Computed values

Calculations on BiILi2O6 (Fm-3m) with r²SCAN yield an electron band mass of 0.30 m_e.